Crystal	Symmetry	Case	Functional	Remark	Result
LaH₂F	P6/mmm	+2% [112̄0] uniaxial strain	GW (G₀W₀@PBE)	-	calculated Eg^dir 3.596 eV
KRbCr2O3	R-3m	-	vdW-DF-C09	-	magnetic moment 0.96 μB per atom
Mn₂OSe	R3̄m	-	PET-OMat-S (machine-learned potential)	-	C44 35.58 GPa
PbGeSi₂O₈	P3m1	-	HSE	-	calculated Eg^dir 2.549 eV
Mn₂AuAl	Pmmm	(001) plane strained biaxially by +0.75%	PET-OMat-S (machine-learned potential)	-	atomic volume 15.0 Å³ per atom
fluorite-type CoSi₂	Fm3̄m	(001) plane strained biaxially by -1%	DFT-LDA	-	lowest q = 0 optical phonon frequency ν_opt (minus sign if imaginary) 336.3 cm-1
MgTiH₃	Cmcm	lattice parameters set to MgZrH₃ values	AM05	-	DOS within ~0.2 eV of EF 0.376 states/eV per atom
BaMn2P2	I4/mmm	-	GGA-PBEsol	not the ground state	magnetic moment 0.00 μB per atom